At the PET-OMAD-S (machine-learned potential) level, ScPt$_{7}$ [Fm$\bar{3}$m] shows an average volume per atom of 15 Å3/atom.